DFT results

Compound; Symmetry; Functional; Shear modulus [GPa]; Tensile modulus [GPa]
TaPt₂; No. 63; DFT-r2SCAN; 85; 231
Ba₂Ti₆O₁₃; No. 12; DFT-r2SCAN; 71; 182
Ba6Sc2Ga4O15; P2/c; DFT-r2SCAN; 56; 142
La₂TiN₃; No. 71; DFT-r2SCAN; 85; 213
In₂GeSb₂; No. 12; r2SCAN+rVV10; 10; 28
VCo; Pm-3m; DFT-r2SCAN; 106; 271
CaB₂C₂; No. 140; r2SCAN+rVV10; 105; 254
NiRhAs; No. 129; DFT-r2SCAN; 72; 193